formula & symmetry & theory & average volume per atom [A^3/atom] \\
\hline
PbHf & P4/nmm, tetragonal & PBEsol & 25.4 \\